Calculated properties

hydrogen interstitial in melt-quenched amorphous InGaZnO4 (270 K/ps), averaged over sites by HSE06 (relaxed in HSE06) (remark: a learned potential made the glass; not checked against measurements; the RPA puts such levels lower in energy; some of its traps are shallow in r2SCAN, and may ionise in a larger cell) → transition level below conduction band (+1/-1) -0.49 eV, transition level below conduction band (+1/-1, after any downhill hop at each charge) -0.48 eV